Calculated properties

Calculations on LiBiI4 (P2/m) with r²SCAN+rVV10 yield a heat of formation of -0.79 eV per atom.
Calculations on Ca2MnAsO6 (P21/m) with r²SCAN+U yield a heat of formation of -2.45 eV per atom.
With r²SCAN+rVV10, we obtain for C16H28Cl2N4PdS2 (P-1) a heat of formation of -0.14 eV per atom.
Calculations on Ti2AuZn (P4/mmm) with r2SCAN yield a heat of formation of -0.38 eV per atom.
Calculations on the sodium strontium tungsten oxide NaSr2WO6 (P21/c) with r2SCAN yield a heat of formation of -2.56 eV per atom.
With r2SCAN, we obtain for Sc4Ag3Zn intermetallic (P4/mmm) a heat of formation of -0.30 eV per atom.
With r2SCAN, we obtain for B4CO4 (I-4) a heat of formation of -1.84 eV per atom.
With r2SCAN, we obtain for Ta3VMo (C2/m) a heat of formation of -0.09 eV per atom.
With r2SCAN, we obtain for silver ferricyanide (P-31m) a heat of formation of 0.41 eV per atom.
Calculations on the cadmium plutonium fluoride CdPuF6 (Fm-3m) with r2SCAN yield a heat of formation of -3.27 eV per atom.
Calculations on full-Heusler Fe2TaGa with r2SCAN yield a heat of formation of -0.15 eV per atom.
With r2SCAN, we obtain for the bismuth vanadium oxide Bi3VO7 (P-1) a heat of formation of -1.77 eV per atom.
With r²SCAN+U, we obtain for Ba2Tb2Cu2Ti2O11 (P4/mmm) a heat of formation of -2.97 eV per atom.
With r²SCAN+rVV10, we obtain for K2Ag2HgCl6 (C2/m) a heat of formation of -1.28 eV per atom.
Calculations on the rubidium strontium chloride Rb4SrCl6 (R-3c) with r²SCAN+rVV10 yield a heat of formation of -2.45 eV per atom.
With r2SCAN, we obtain for SrZrSi2O7 (C2) a heat of formation of -3.32 eV per atom.
Calculations on Y3Ir2Si2 (Pbcm) with r2SCAN yield a heat of formation of -1.06 eV per atom.
Calculations on Y8Sn5Bi intermetallic (I-4) with r2SCAN yield a heat of formation of -0.90 eV per atom.
Calculations on the copper manganese hafnium sulfide Cu2MnHfS4 (I-42m) with r2SCAN yield a heat of formation of -0.99 eV per atom.
With r2SCAN, we obtain for the calcium manganese silicide CaMn2Si2 (I4/mmm) a heat of formation of -0.49 eV per atom.
Calculations on the niobium tin boride Nb2SnB (P63/mmc) with r2SCAN yield a heat of formation of -0.48 eV per atom.
Calculations on Sc2ZrRu intermetallic (Imm2) with r2SCAN yield a heat of formation of -0.37 eV per atom.
With r2SCAN, we obtain for AgSiBO4 (I-4) a heat of formation of -2.22 eV per atom.
With r2SCAN, we obtain for Ag5Au4Al intermetallic (P-1) a heat of formation of -0.11 eV per atom.